{"formula": "(10-10) C14 CrBe2 surface", "case": "10.9-Å-thick slab", "xc": "vdW-DF-cx", "remark": "doubtful", "average DOS within approximately ±0.2 eV of the Fermi level [states/eV per atom]": 0.466}
{"formula": "(100) FeB-type HfSi surface", "sg": "Pnma", "case": "13.6-Å-thick slab", "xc": "r2SCAN", "average DOS within approximately ±0.2 eV of the Fermi level [states/eV per atom]": 0.437}
{"formula": "NiAl5", "sg": "C2/m", "case": "(100) surface, 20.0 Å film", "xc": "r2SCAN", "average DOS within approximately ±0.2 eV of the Fermi level [states/eV per atom]": 0.378}
{"formula": "D019 SnTi3", "sg": "P6_3/mmc", "xc": "PBEsol", "average DOS within approximately ±0.2 eV of the Fermi level [states/eV per atom]": 1.030}
{"formula": "Zr4AlPb", "sg": "P-6m2", "xc": "PBEsol", "average DOS within approximately ±0.2 eV of the Fermi level [states/eV per atom]": 0.830}
{"formula": "NiSi2", "sg": "Fm-3m", "case": "(111) surface, 15.6 Å film", "xc": "r2SCAN", "average DOS within approximately ±0.2 eV of the Fermi level [states/eV per atom]": 0.305}
{"formula": "(111) fluorite-type Al2Pt surface", "case": "10.2-Å-thick slab", "xc": "PBE", "average DOS within approximately ±0.2 eV of the Fermi level [states/eV per atom]": 0.419}
{"formula": "TiSSe", "sg": "P3m1", "case": "2D slab, thickness of 4 layers", "xc": "LDA", "average DOS within approximately ±0.2 eV of the Fermi level [states/eV per atom]": 0.259}
{"formula": "(111) A15 W surface", "case": "8.4-Å-thick slab", "xc": "PBEsol", "average DOS within approximately ±0.2 eV of the Fermi level [states/eV per atom]": 0.904}
{"formula": "(110) MnCo surface", "sg": "Pm-3m", "case": "4.0-Å-thick slab", "xc": "PBEsol", "average DOS within approximately ±0.2 eV of the Fermi level [states/eV per atom]": 1.579, "DOS spin polarization near EF [%]": 42.84, "maximum site-projected spin moment [Bohr magnetons]": 2.964}
{"formula": "TaSSe", "sg": "P2_1/m", "case": "2D slab, thickness 1 layer", "xc": "rev-vdW-DF2", "average DOS within approximately ±0.2 eV of the Fermi level [states/eV per atom]": 0.484}
{"formula": "(110) CoFeB surface", "sg": "Fmmm", "case": "5.3-Å-thick slab", "xc": "PBEsol", "average DOS within approximately ±0.2 eV of the Fermi level [states/eV per atom]": 0.898, "DOS spin polarization near EF [%]": -42.59, "maximum site-projected spin moment [Bohr magnetons]": 2.542}
{"formula": "(001) monoclinic CuF2 surface", "case": "9.4-Å-thick slab", "xc": "RPBE", "average DOS within approximately ±0.2 eV of the Fermi level [states/eV per atom]": 0.805}
{"formula": "TaCu", "sg": "R-3m", "case": "(11-20) surface, 5.5 Å film", "xc": "PBEsol", "remark": "doubtful", "average DOS within approximately ±0.2 eV of the Fermi level [states/eV per atom]": 0.906}
{"formula": "vulcanite (CuTe)", "sg": "Pmmn", "case": "sheet, 1 layer", "xc": "PBE+D3", "average DOS within approximately ±0.2 eV of the Fermi level [states/eV per atom]": 0.345}
{"formula": "ZrTi2", "sg": "P-6m2", "case": "(11-20) surface, 4.7 Å film", "xc": "r2SCAN", "average DOS within approximately ±0.2 eV of the Fermi level [states/eV per atom]": 1.347}
{"formula": "(100) YLaSi surface", "sg": "I4/mmm", "case": "8.9-Å-thick slab", "xc": "PBEsol", "average DOS within approximately ±0.2 eV of the Fermi level [states/eV per atom]": 1.333}
{"formula": "(010) Mo2WNb surface", "sg": "Cmm2", "case": "4.5-Å-thick slab", "xc": "r2SCAN", "average DOS within approximately ±0.2 eV of the Fermi level [states/eV per atom]": 0.922}
{"formula": "(001) AlCu2Co2 surface", "sg": "I4/mmm", "case": "7.3-Å-thick slab", "xc": "PBE", "average DOS within approximately ±0.2 eV of the Fermi level [states/eV per atom]": 1.232, "DOS spin polarization near EF [%]": -73.24, "maximum site-projected spin moment [Bohr magnetons]": 0.770}
{"formula": "L10 AgAu", "sg": "P4/mmm", "xc": "PBEsol", "average DOS within approximately ±0.2 eV of the Fermi level [states/eV per atom]": 0.288, "average vF [10⁵ m/s]": 12.53}
{"formula": "RuNiSi2", "sg": "P4/mmm", "case": "(110) surface, 4.1 Å film", "xc": "PBE", "average DOS within approximately ±0.2 eV of the Fermi level [states/eV per atom]": 0.449}
{"formula": "(11-20) MoTaN2 surface", "sg": "P6_3/mmc", "case": "7.3-Å-thick slab", "xc": "rev-vdW-DF2", "average DOS within approximately ±0.2 eV of the Fermi level [states/eV per atom]": 0.638}
{"formula": "epsilon-SnCu3", "sg": "Pmmn", "xc": "r2SCAN", "average DOS within approximately ±0.2 eV of the Fermi level [states/eV per atom]": 0.249}
{"formula": "(111) Ag3Ti surface", "sg": "Pm-3m", "case": "7.1-Å-thick slab", "xc": "LDA", "average DOS within approximately ±0.2 eV of the Fermi level [states/eV per atom]": 1.324, "DOS spin polarization near EF [%]": 55.14, "maximum site-projected spin moment [Bohr magnetons]": 1.487}
{"formula": "(100) CuNiCo2 surface", "sg": "I4/mmm", "case": "6.9-Å-thick slab", "xc": "PBE", "average DOS within approximately ±0.2 eV of the Fermi level [states/eV per atom]": 1.302, "DOS spin polarization near EF [%]": -72.28, "maximum site-projected spin moment [Bohr magnetons]": 1.831}
{"formula": "(10-10) epsilon-TaN surface", "sg": "P-62m", "case": "16.5-Å-thick slab", "xc": "PBEsol", "average DOS within approximately ±0.2 eV of the Fermi level [states/eV per atom]": 0.250}
{"formula": "(100) GaNi2Sb surface", "sg": "Pmn2_1", "case": "3.7-Å-thick slab", "xc": "PBE", "average DOS within approximately ±0.2 eV of the Fermi level [states/eV per atom]": 0.783}
{"formula": "NbSiAs", "sg": "P4/nmm", "case": "(100) surface, 8.7 Å film", "xc": "r2SCAN", "average DOS within approximately ±0.2 eV of the Fermi level [states/eV per atom]": 0.427}
{"formula": "2H-TaS2", "sg": "P6_3/mmc", "case": "2D slab, thickness of 3 layers", "xc": "LDA", "average DOS within approximately ±0.2 eV of the Fermi level [states/eV per atom]": 0.745}
{"formula": "(001) Zr2HfN3 surface", "sg": "Immm", "case": "19.3-Å-thick slab", "xc": "optB86b-vdW", "average DOS within approximately ±0.2 eV of the Fermi level [states/eV per atom]": 0.395}
{"formula": "AgHf2", "sg": "I4/mmm", "xc": "PBE", "average DOS within approximately ±0.2 eV of the Fermi level [states/eV per atom]": 0.415, "average vF [10⁵ m/s]": 4.652}
{"formula": "(110) AlCuCoTi surface", "sg": "P4mm", "case": "4.0-Å-thick slab", "xc": "RPBE", "average DOS within approximately ±0.2 eV of the Fermi level [states/eV per atom]": 0.888}